Simulation summary

| Formula | Space group | Case | Functional | Remark | Result |
|---|---|---|---|---|---|
| tetragonal LaRuGe$_{3}$ | I4mm | V$_{\mathrm{La}}$ (q = 0), 25-atom cell | r2SCAN+D3(BJ)+SOC | - | electronic density of states near the Fermi level (within about 0.4 eV) 0.465 states/eV per atom |
| trigonal ordered Ga$_{0.125}$Al$_{0.875}$Sb | P3m1 | Ti$_{\mathrm{Al}}$ (site 3 of 7), 1 in 21 | PET-OMat-S (machine-learned potential) | - | substitution energy E$_{sub}$ 1.02 eV |
| orthorhombic ordered In$_{0.4}$Ga$_{0.6}$Sb | F222 | Hg$_{\mathrm{Ga}}$ (site 2 of 2), 1 in 9 | PBEsol | - | substitution energy E$_{sub}$ 0.66 eV |
| ScCrAs2 | R-3m | - | LDA | - | electronic density of states near the Fermi level (within about 0.2 eV) 0.228 states/eV per atom; Fermi-surface average of v$_{F}$ 5.715 10⁵ m/s; spin polarization P close to the Fermi level -1.90 %; largest single-site spin moment (m$_{max}$) 2.668 μB |
| orthorhombic WRhPt | Imm2 | - | BLYP | - | electronic density of states near the Fermi level (within about 0.2 eV) 0.596 states/eV per atom; Fermi-surface average of v$_{F}$ 5.871 10⁵ m/s |
| hexagonal CaAgBi | P6$_{3}$mc | (10$\bar{1}$0) slab, 4.2 Å film | HSEsol | - | theoretical direct band gap 0.906 eV |
| cubic MgZrIrAl | F$\bar{4}$3m | (110) slab, 4.5 Å film | r2SCAN | - | average nearest-neighbor distance ⟨d$_{NN}$⟩ 2.551 Å; slab thickness d between the centres of the outermost atoms 3.344 Å; smallest interatomic separation 2.445 Å |
| Mg3Cd2Zn3Se8 | Pm | P substituting for Se (site 7 of 8), 1 in 16 | N12 | doubtful: the moment doesn't fit the electron count, so bands are partly filled on this k-mesh | total spin moment m$_{s}$ of the cell 0.778 μB; largest single-site spin moment (m$_{max}$) 0.202 μB |
| rhombohedral La$_{2}$CoSi | R3m | - | HSE06 | - | electronic density of states near the Fermi level (within about 0.2 eV) 0.749 states/eV per atom; Fermi-surface average of v$_{F}$ 3.102 10⁵ m/s |
| trigonal NaCu$_{4}$S$_{4}$ | P$\bar{3}$m1 | S$_{\mathrm{Cu}}$ (q = 0) (3-fold site), 36-atom cell | r2SCAN | - | average nearest-neighbor outward relaxation at the defect site 0.182 Å; maximum host-atom displacement Δr$_{max}$ 0.193 Å |
| orthorhombic ordered Cd$_{0.6}$Zn$_{0.4}$Se$_{0.8}$Te$_{0.2}$ | Imm2 | - | mTASK | - | theoretical maximum bandgap in the neighbourhood of the Fermi energy 1.848 eV; theoretical energy of the lowest unoccupied state relative to the highest occupied state 1.848 eV |
| tetragonal CaMnRuGe$_{2}$ | I$\bar{4}$m2 | (100) slab, 8.0 Å film | LDA | - | magnetization M 0.58 Bohr magnetons per atom |
| monoclinic Pb$_{3}$Zn$_{2}$S$_{5}$ | C2/m | - | PBEsol | - | v$_{t}$ (polycrystal) 1.686 km s⁻¹; Debye temperature (elastic) 193.1 K |
| Pd2AuAgSn4 | P-3m1 | - | SevenNet-l3i5 (machine-learned potential) | - | K$_{0}$ 75 GPa |
| rhombohedral SrB$_{2}$MnO$_{6}$ | R$\bar{3}$ | V$_{\mathrm{O}}$ (q = 0), 40-atom cell | PBEsol+DMFT | - | maximum long-time d-shell magnetic moment in the paramagnetic phase 3.905 μB; largest instantaneous d-electron local moment 3.989 μB |
| D022 vanadium trialuminide | I4/mmm | Zr$_{\mathrm{Al}}$ (site 2 of 2), 3.7% Zr | r2SCAN | - | length of lattice vector a 3.779 Å; cell length c 8.284 Å; average bond length at the dopant site (12 nearest neighbors) 2.804 Å; atomic volume change ΔΩ/Ω$_{0}$ 2.386 % |
| Ni3Al3Ga | R-3m | - | BLYP | - | electronic density of states near the Fermi level (within about 0.4 eV) 0.429 states/eV per atom |
| cubic Pd$_{2}$ZnIn | Fm$\bar{3}$m | - | r2SCAN+D3(BJ) | - | electronic density of states near the Fermi level (within about 0.2 eV) 0.340 states/eV per atom; Fermi-surface average of v$_{F}$ 10.45 10⁵ m/s |
| molybdenum(VI) oxide-II | P2$_{1}$/m | Bi$_{\mathrm{Mo}}$, 12.5% Bi | r2SCAN+rVV10 | - | length of lattice vector a 3.897 Å; b-axis length 3.728 Å; cell length c 7.107 Å; average bond length at the dopant site (4 nearest neighbors) 2.043 Å; atomic volume change ΔΩ/Ω$_{0}$ 1.423 % |
| tetragonal LaMn$_{2}$Al$_{2}$C | P4/mmm | Al$_{\mathrm{i}}$ (q = 0), 24-atom cell | r2SCAN+rVV10 | - | electronic density of states near the Fermi level (within about 0.4 eV) 0.513 states/eV per atom; spin polarization P close to the Fermi level 1.10 %; total spin moment m$_{s}$ of the cell 18.16 μB; largest single-site spin moment (m$_{max}$) 2.843 μB |
| TaRuFeAl | F-43m | - | LDA | doubtful: the gap is so narrow that the bands may be crossed or inverted | theoretical VBM–CBM gap 0.12 eV |
| Lu2SeS | P4/mmm | - | r2SCAN | - | calculated density 9.258 g/cm³; average nearest-neighbor distance ⟨d$_{NN}$⟩ 2.744 Å; mean S–neighbor distance (6 nearest neighbors) 2.744 Å; mean Se–neighbor distance (6 nearest neighbors) 2.744 Å |
| orthorhombic ordered CsLi$_{2}$As$_{0.5}$Sb$_{0.5}$ | Pmm2 | V$_{\mathrm{Cs}}$ (q = 0) (16-fold site), 32-atom cell, from the pure elements | SOGGA | - | energy of formation 1.68 eV |
| hexagonal Zr$_{5}$AlSn$_{3}$ | P6$_{3}$/mcm | V$_{\mathrm{Zr}}$ (q = 0) (7-fold site), 36-atom cell | PBEsol | - | electronic density of states near the Fermi level (within about 0.4 eV) 0.701 states/eV per atom |